DFT results

According to SevenNet-l3i5 (machine-learned potential), CrPdAu6 [C2/m] has an atomic volume of 17.3 Å³ per atom.